compound & symmetry & theory & computed E_g^dir [eV] \\
\hline
orthorhombic calcium stannate (CaSnO3) & Pnma & hybrid DFT (HSE06) & 4.29 \\